Computed values

We ran PW91 on monoclinic TaW3Se6Te2 [#6] (remark: doubtful: it includes the strain energy of another functional's geometry) and found that its formation energy is -0.48 eV per atom.